formula, system, method, remark, result
Ru(0001) at a terrace loading of 1.0 Cl/nm², "etch step *Ru + *Cl → RuCl(g) (the Ru is an adatom, and takes Cl from the terrace), in-plane supercell area: 1.01 nm2", rev-vdW-DF2//r²SCAN+rVV10, not checked against measurements; a structure isn't fully relaxed; its electronic state is in doubt, reaction energy with the products still adsorbed 0.38 eV
clean molybdenum (110) surface, "reaction MoO2Cl2 → MoOCl2* + O* at a full inhibitor layer of pyrrole (bound by pyrrole → C4H4N* + ½ H2; 4.6 per nm²), 1.54 nm² periodic slab model", optB88-vdW//r²SCAN+rVV10, "not checked against measurements; includes a rearrangement of the surface; the inhibitors move aside, over an unknown barrier", ΔE_rxn (separated reactants → adsorbed products) -1.72 eV